{"compound": "perovskite BaZrO3", "system": "(110) film at +2% biaxial strain, space group Ibam, pseudocubic axes a ≤ b, single domain at 0 K and fixed strain", "method": "DFT-PBEsol", "remark": "not checked against measurements", "mean static permittivity": 75.6, "static permittivity normal to the film": 52.1, "static permittivity along a": 65.4, "static permittivity along b": 65.6, "static permittivity along c": 95.9}
{"compound": "polar orthorhombic (Pca21) HfO₂ with Sr on 3.12% of the cation sites and compensating vacancies on 1.56% of the O sites", "system": "(111) film, in-plane biaxial strain -2%, a single quasi-random Hf₃₁SrO₆₃ configuration", "method": "DFT-r2SCAN", "remark": "not checked against measurements", "mean static permittivity (at fixed strain)": 20.7, "static permittivity normal to the film (at fixed strain)": 22.6, "mean optical permittivity": 4.67, "static permittivity along the long axis a (at fixed strain)": 18.5, "static permittivity along b (at fixed strain)": 21.6, "static permittivity along the polar axis c (at fixed strain)": 22.0}
{"compound": "tetragonal Hf₀.₅Zr₀.₅O₂ in P42/nmc with Y at 6.25% and Gd at 6.25% of the cation sites and O vacancies at 3.12% of the O sites for charge neutrality", "system": "zero external stress, random alloy modelled by one Hf₁₄Zr₁₄Y₂Gd₂O₆₂ SQS", "method": "DFT (LDA)", "remark": "the same calculation in r2SCAN+rVV10 missed its lab check; the tetragonal cell is distorted, and is tetragonal only on average; nearer to cubic than to tetragonal", "mean static permittivity (at fixed strain)": 28.0, "lowest principal static permittivity (at fixed strain)": 25.4, "middle principal static permittivity (at fixed strain)": 28.6, "highest principal static permittivity (at fixed strain)": 30.0}
{"compound": "P42/nmc tetragonal HfO₂:(Sc,F), Sc on 6.25% of cation sites, F on 3.12% of anion sites", "system": "zero external stress, random alloy modelled by one Hf₃₀Sc₂O₆₂F₂ SQS", "method": "DFT-r2SCAN", "remark": "the same calculation in r2SCAN+rVV10 missed its lab check", "mean static permittivity (at fixed strain)": 89.1, "lowest principal static permittivity (at fixed strain)": 17.8, "middle principal static permittivity (at fixed strain)": 71.4, "highest principal static permittivity (at fixed strain)": 178.2}
{"compound": "perovskite NaNbO3", "system": "stress-free, space group R3c, pseudocubic axes a ≤ b ≤ c, single domain at 0 K and fixed strain", "method": "DFT-PBEsol", "remark": "the same calculation in r2SCAN+rVV10 missed its lab check; functionals give different space groups; the cell is polar, so this may be a frozen ferroelectric's response", "mean static permittivity": 52.3, "static permittivity along a": 52.5, "static permittivity along b": 52.2, "static permittivity along c": 52.2}
{"compound": "rutile-structured TiO₂ with 2 lanthanum substituted for titanium and 1 missing oxygen atom per 8 formula units", "system": "lowest-energy configuration found, (101) film epitaxially strained to SnO₂, space group P1, ideal rutile axes, single domain at 0 K and constant strain", "method": "r2SCAN+rVV10 with PBEsol's Born charges and ε∞", "remark": "this method missed its lab check; the rutile cell is probably only metastable; the rutile cell is partly reconstructed; for one orientation of the dopants; undoped rutile TiO2 comes out much too soft", "mean static permittivity": 23.2, "static permittivity normal to the film": 29.9, "static permittivity along a": 22.0, "static permittivity along b": 20.3, "static permittivity along c": 27.1}
{"compound": "rutile TiO₂ with 2 Ti replaced by Al and 2 O by F in a supercell of 8 formula units", "system": "energetically preferred among the configurations studied, no residual stress, space group No. 8 (Cm), a ≤ b (ideal rutile host axes), monodomain at 0 K with strain held fixed", "method": "DFT-PBEsol", "remark": "the same calculation in r2SCAN+rVV10 missed its lab check; undoped rutile TiO2 comes out much too soft", "mean static permittivity": 56.1, "static permittivity along a": 44.8, "static permittivity along b": 44.8, "static permittivity along c": 78.7}
{"compound": "polar orthorhombic (space group No. 29) HfO₂ with Si on 6.25% of cation sites, the dopants arranged to fill adjacent cation planes normal to c in turn", "system": "no external stress, supercell composition Hf₃₀Si₂O₆₄", "method": "DFT-HSE06", "mean static permittivity (at fixed strain)": 22.2, "static permittivity along the long axis a (at fixed strain)": 18.0, "static permittivity along b (at fixed strain)": 23.3, "static permittivity along the polar axis c (at fixed strain)": 25.3}
{"compound": "Ti-substituted HfO₂ with the tetragonal P42/nmc structure and an Ti cation fraction of 3.12%", "system": "zero external stress, random alloy modelled by one Hf₃₁TiO₆₄ SQS", "method": "DFT-HSE06", "remark": "the same calculation in r2SCAN+rVV10 missed its lab check; functionals disagree widely", "mean static permittivity (at fixed strain)": 78.2, "lowest principal static permittivity (at fixed strain)": 17.6, "middle principal static permittivity (at fixed strain)": 108.4, "highest principal static permittivity (at fixed strain)": 108.4}
{"compound": "ZrO₂ in the tetragonal P42/nmc structure with Be replacing 3.12% of the cations, charge-balanced by vacancies on 1.56% of the O sites", "system": "Zr₃₁BeO₆₃ SQS supercell, one configuration, matched to the polar phase's (001) plane at +2% biaxial strain, own lowest-energy orientation", "method": "r2SCAN+rVV10", "remark": "this method missed its lab check; the tetragonal cell is distorted, and is tetragonal only on average", "mean static permittivity (at fixed strain)": 29.7, "static permittivity normal to the film (at fixed strain, with its fourfold axis in the film's plane)": 33.3, "lowest principal static permittivity (at fixed strain)": 17.7, "middle principal static permittivity (at fixed strain)": 32.2, "highest principal static permittivity (at fixed strain)": 39.3}
{"compound": "tetragonal (P42/nmc) ZrO₂ co-doped with 6.25 at.% La and 6.25 at.% Ta (cation basis)", "system": "Zr₂₈La₂Ta₂O₆₄ SQS supercell, one configuration, matched to the polar phase's (001) plane at +2% biaxial strain, own lowest-energy orientation", "method": "DFT (LDA)", "remark": "the same calculation in r2SCAN+rVV10 missed its lab check; the tetragonal cell is distorted, and is tetragonal only on average", "mean static permittivity (at fixed strain)": 39.0, "static permittivity normal to the film (at fixed strain, with its fourfold axis in the film's plane)": 43.8, "lowest principal static permittivity (at fixed strain)": 21.7, "middle principal static permittivity (at fixed strain)": 42.2, "highest principal static permittivity (at fixed strain)": 53.0}
{"compound": "polar orthorhombic (Pca21) Hf0.5Zr0.5O2 with Ca on 3.12% of the cation sites and compensating vacancies on 1.56% of the O sites", "system": "(001) film at -1% biaxial strain, one quasi-random Zr16Hf15CaO63 cell", "method": "DFT (LDA)", "remark": "not checked against measurements", "mean static permittivity (at fixed strain)": 22.3, "static permittivity normal to the film (at fixed strain)": 24.2, "mean optical permittivity": 5.27, "static permittivity along the long axis a (at fixed strain)": 19.4, "static permittivity along b (at fixed strain)": 23.5, "static permittivity along the polar axis c (at fixed strain)": 24.2}
{"compound": "monoclinic (P21/c) Hf0.5Zr0.5O2 with Ga on 12.5% of the cation sites and compensating vacancies on 3.12% of the O sites", "system": "clamped to the polar phase's (001) plane at +2% biaxial strain, in its own lowest orientation, one quasi-random Hf14Zr14Ga4O62 cell", "method": "r2SCAN+rVV10", "remark": "not checked against measurements", "mean static permittivity (at fixed strain)": 18.0, "static permittivity normal to the film (at fixed strain, with its long axis in the film's plane and its twofold axis in the film's plane)": 19.9, "mean optical permittivity": 4.59, "lowest principal static permittivity (at fixed strain)": 16.0, "middle principal static permittivity (at fixed strain)": 18.0, "highest principal static permittivity (at fixed strain)": 20.0}
{"compound": "Pca2₁ Hf₀.₅Zr₀.₅O₂ with In on 12.5% and Ta on 12.5% of the cation sites", "system": "zero external stress, random alloy modelled by one Hf₁₂Zr₁₂In₄Ta₄O₆₄ SQS", "method": "DFT (LDA)", "mean static permittivity (at fixed strain)": 23.3, "static permittivity along the long axis a (at fixed strain)": 20.8, "static permittivity along b (at fixed strain)": 25.6, "static permittivity along the polar axis c (at fixed strain)": 23.6}
{"compound": "HfO₂ in the tetragonal P42/nmc structure with Al replacing 6.25% of the cations, charge-balanced by vacancies on 1.56% of the O sites", "system": "Hf₃₀Al₂O₆₃ SQS supercell, one configuration, matched to the polar phase's (001) plane at -1% biaxial strain, own lowest-energy orientation", "method": "DFT (LDA)", "remark": "the same calculation in r2SCAN+rVV10 missed its lab check; the tetragonal cell is distorted, and is tetragonal only on average", "mean static permittivity (at fixed strain)": 27.3, "static permittivity normal to the film (at fixed strain, with its fourfold axis in the film's plane)": 31.1, "lowest principal static permittivity (at fixed strain)": 20.2, "middle principal static permittivity (at fixed strain)": 28.8, "highest principal static permittivity (at fixed strain)": 33.1}
{"compound": "nitrogen-doped polar orthorhombic Hf₀.₅Zr₀.₅O₂ (space group Pca2_1), N on 3.12% of anion sites, compensating V_O on 1.56% of O sites", "system": "(001) film, in-plane biaxial strain 0%, a single quasi-random Hf₁₆Zr₁₆O₆₁N₂ configuration", "method": "r2SCAN+rVV10", "remark": "not checked against measurements", "mean static permittivity (at fixed strain)": 22.7, "static permittivity normal to the film (at fixed strain)": 24.0, "mean optical permittivity": 4.97, "static permittivity along the long axis a (at fixed strain)": 20.1, "static permittivity along b (at fixed strain)": 23.9, "static permittivity along the polar axis c (at fixed strain)": 24.0}
{"compound": "monoclinic ZrO₂ (P21/c) with uncompensated O vacancies on 6.25% of O sites", "system": "no external stress, supercell composition Zr₃₂O₆₀", "method": "DFT-HSE06", "remark": "not checked against measurements", "mean static permittivity (at fixed strain)": 19.5, "mean optical permittivity": 5.55, "lowest principal static permittivity (at fixed strain)": 16.3, "middle principal static permittivity (at fixed strain)": 20.2, "highest principal static permittivity (at fixed strain)": 22.0}
{"compound": "tetragonal (P42/nmc) Hf0.5Zr0.5O2 with La on 12.5% of the cation sites, Si on 6.25% of the cation sites and compensating vacancies on 3.12% of the O sites", "system": "stress-free, one quasi-random Hf13Zr13La4Si2O62 cell", "method": "DFT-HSE06", "remark": "the same calculation in r2SCAN+rVV10 missed its lab check; the tetragonal cell is distorted, and is tetragonal only on average", "mean static permittivity (at fixed strain)": 26.5, "lowest principal static permittivity (at fixed strain)": 24.5, "middle principal static permittivity (at fixed strain)": 26.8, "highest principal static permittivity (at fixed strain)": 28.2}
{"compound": "m-HfO₂ (space group P21/c) with substitutional La at 3.12% of cation sites and F at 1.56% of anion sites", "system": "zero external stress, random alloy modelled by one Hf₃₁LaO₆₃F SQS", "method": "DFT-r2SCAN", "mean static permittivity (at fixed strain)": 18.0, "lowest principal static permittivity (at fixed strain)": 14.8, "middle principal static permittivity (at fixed strain)": 18.7, "highest principal static permittivity (at fixed strain)": 20.3}
{"compound": "polar orthorhombic (Pca21) ZrO2 with uncompensated vacancies on 1.56% of the O sites", "system": "(001) film at +2% biaxial strain, Zr32O63 cell", "method": "DFT-r2SCAN", "remark": "not checked against measurements", "mean static permittivity (at fixed strain)": 28.4, "static permittivity normal to the film (at fixed strain)": 29.8, "mean optical permittivity": 5.25, "static permittivity along the long axis a (at fixed strain)": 23.0, "static permittivity along b (at fixed strain)": 32.5, "static permittivity along the polar axis c (at fixed strain)": 29.8}
{"compound": "TiO₂ (anatase, 16 f.u.) with La on 1 of the Ti sites and F on 1 of the O sites", "system": "lowest arrangement found, stress-free, space group Pm, the ideal anatase cell's axes a ≤ b, single domain at 0 K and fixed strain", "method": "DFT (LDA)", "remark": "the same calculation in r2SCAN+rVV10 missed its lab check; the cell is polar, so this may be a frozen ferroelectric's response", "mean static permittivity": 38.7, "static permittivity along a": 47.1, "static permittivity along b": 43.6, "static permittivity along c": 25.2}
{"compound": "polar orthorhombic (Pca21) Hf0.5Zr0.5O2 with Y on 6.25% of the cation sites and compensating vacancies on 1.56% of the O sites", "system": "(001) film at +3% biaxial strain, one quasi-random Hf15Zr15Y2O63 cell", "method": "DFT-PBEsol", "remark": "not checked against measurements", "mean static permittivity (at fixed strain)": 28.6, "static permittivity normal to the film (at fixed strain)": 29.5, "mean optical permittivity": 5.22, "static permittivity along the long axis a (at fixed strain)": 22.8, "static permittivity along b (at fixed strain)": 33.4, "static permittivity along the polar axis c (at fixed strain)": 29.5}
{"compound": "Pca2₁ Hf₀.₅Zr₀.₅O₂ with Lu on 3.12% and Ta on 3.12% of the cation sites", "system": "zero external stress, random alloy modelled by one Hf₁₅Zr₁₅LuTaO₆₄ SQS", "method": "DFT (LDA)", "mean static permittivity (at fixed strain)": 22.8, "static permittivity along the long axis a (at fixed strain)": 20.3, "static permittivity along b (at fixed strain)": 25.2, "static permittivity along the polar axis c (at fixed strain)": 23.1}
{"compound": "Sr-doped m-ZrO₂ (P21/c), 3.12 cat% Sr, with 1.56% compensating O vacancies", "system": "Zr₃₁SrO₆₃ SQS supercell, one configuration, matched to the polar phase's (001) plane at 0% biaxial strain, own lowest-energy orientation", "method": "DFT-PBEsol", "remark": "not checked against measurements", "mean static permittivity (at fixed strain)": 20.7, "static permittivity normal to the film (at fixed strain, with its long axis along the film's normal and its twofold axis in the film's plane)": 17.3, "mean optical permittivity": 5.26, "lowest principal static permittivity (at fixed strain)": 17.0, "middle principal static permittivity (at fixed strain)": 22.3, "highest principal static permittivity (at fixed strain)": 22.8}
{"compound": "Gd-doped m-Hf₀.₅Zr₀.₅O₂ (P21/c), 12.5 cat% Gd, with 3.12% compensating O vacancies", "system": "Hf₁₄Zr₁₄Gd₄O₆₂ SQS supercell, one configuration, matched to the polar phase's (111) plane at +2% biaxial strain, own lowest-energy orientation", "method": "DFT-r2SCAN", "remark": "not checked against measurements", "mean static permittivity (at fixed strain)": 19.8, "static permittivity normal to the film (at fixed strain, with its long axis at about 55° to the film's normal, its twofold axis at about 55° to the film's normal and the normal within its obtuse angle)": 20.2, "mean optical permittivity": 4.70, "lowest principal static permittivity (at fixed strain)": 17.1, "middle principal static permittivity (at fixed strain)": 20.5, "highest principal static permittivity (at fixed strain)": 21.9}
{"compound": "Ti-doped monoclinic ZrO₂ (P21/c) with 12.5% of cation sites substituted", "system": "Zr₂₈Ti₄O₆₄ SQS supercell, one configuration, matched to the polar phase's (111) plane at -2% biaxial strain, own lowest-energy orientation", "method": "r2SCAN+rVV10", "remark": "not checked against measurements; the monoclinic phase is strongly distorted", "mean static permittivity (at fixed strain)": 27.6, "static permittivity normal to the film (at fixed strain, with its long axis at about 55° to the film's normal, its twofold axis at about 55° to the film's normal and the normal within its acute angle)": 25.6, "mean optical permittivity": 5.06, "lowest principal static permittivity (at fixed strain)": 17.5, "middle principal static permittivity (at fixed strain)": 28.7, "highest principal static permittivity (at fixed strain)": 36.6}
{"compound": "P21/c Hf₀.₅Zr₀.₅O₂ co-doped with 12.5% Gd and 6.25% Ce on the cation sublattice, charge-compensated by vacancies on 3.12% of O sites", "system": "zero external stress, random alloy modelled by one Hf₁₃Zr₁₃Gd₄Ce₂O₆₂ SQS", "method": "DFT-r2SCAN", "mean static permittivity (at fixed strain)": 19.9, "lowest principal static permittivity (at fixed strain)": 17.6, "middle principal static permittivity (at fixed strain)": 20.3, "highest principal static permittivity (at fixed strain)": 21.7}
{"compound": "ZrO₂ in the tetragonal P42/nmc structure with Y replacing 6.25% of the cations, charge-balanced by vacancies on 1.56% of the O sites", "system": "Zr₃₀Y₂O₆₃ SQS supercell, one configuration, matched to the polar phase's (111) plane at 0% biaxial strain, own lowest-energy orientation", "method": "DFT-PBEsol", "remark": "the same calculation in r2SCAN+rVV10 missed its lab check", "mean static permittivity (at fixed strain)": 42.9, "static permittivity normal to the film (at fixed strain, with its fourfold axis at about 55° to the film's normal)": 41.2, "lowest principal static permittivity (at fixed strain)": 22.1, "middle principal static permittivity (at fixed strain)": 52.9, "highest principal static permittivity (at fixed strain)": 53.8}
{"compound": "polar orthorhombic (Pca21) ZrO2 with Ce on 12.5% of the cation sites, with the dopants filling adjacent cation planes in turn, normal to the polar phase's b axis", "system": "stress-free, Zr28Ce4O64 cell", "method": "DFT-r2SCAN", "mean static permittivity (at fixed strain)": 29.7, "static permittivity along the long axis a (at fixed strain)": 23.7, "static permittivity along b (at fixed strain)": 30.5, "static permittivity along the polar axis c (at fixed strain)": 34.8}
{"compound": "tetragonal (P42/nmc) Hf0.5Zr0.5O2 with Gd on 12.5% of the cation sites, Ge on 6.25% of the cation sites and compensating vacancies on 3.12% of the O sites", "system": "stress-free, one quasi-random Hf13Zr13Gd4Ge2O62 cell", "method": "DFT-HSE06", "remark": "the same calculation in r2SCAN+rVV10 missed its lab check; the tetragonal cell is distorted, and is tetragonal only on average", "mean static permittivity (at fixed strain)": 31.0, "lowest principal static permittivity (at fixed strain)": 23.9, "middle principal static permittivity (at fixed strain)": 32.9, "highest principal static permittivity (at fixed strain)": 36.3}
{"compound": "tetragonal (P42/nmc) HfO2 with La on 6.25% of the cation sites, Gd on 6.25% of the cation sites and compensating vacancies on 3.12% of the O sites", "system": "stress-free, one quasi-random Hf28La2Gd2O62 cell", "method": "r2SCAN+rVV10", "remark": "this method missed its lab check; the tetragonal cell is distorted, and is tetragonal only on average", "mean static permittivity (at fixed strain)": 33.5, "lowest principal static permittivity (at fixed strain)": 23.3, "middle principal static permittivity (at fixed strain)": 36.8, "highest principal static permittivity (at fixed strain)": 40.2}
{"compound": "polar orthorhombic (Pca21) HfO₂ with La on 6.25% of the cation sites and compensating vacancies on 1.56% of the O sites", "system": "(111) film, in-plane biaxial strain -1%, a single quasi-random Hf₃₀La₂O₆₃ configuration", "method": "DFT (LDA)", "remark": "not checked against measurements", "mean static permittivity (at fixed strain)": 21.5, "static permittivity normal to the film (at fixed strain)": 22.3, "mean optical permittivity": 5.14, "static permittivity along the long axis a (at fixed strain)": 19.4, "static permittivity along b (at fixed strain)": 23.0, "static permittivity along the polar axis c (at fixed strain)": 22.1}